PBEsol ΔSCF on r2SCAN+rVV10 geometries predicts that a surface Hf atom (bonded to 6 O, and to As of the adsorbate; 1.1 Å below the adsorbate-free surface's top heavy atom) beside intact adsorbed AsH3 on hydroxylated monoclinic HfO2(001), with 7.6 bridging OH per nm² (coverage 0.95 per nm²) (remark: its lab check passed, but had no case like this; less sure for a transition metal in a compound) has a core-level Hf 4f7/2 binding-energy shift (relative to the substrate's own line) of -0.03 eV.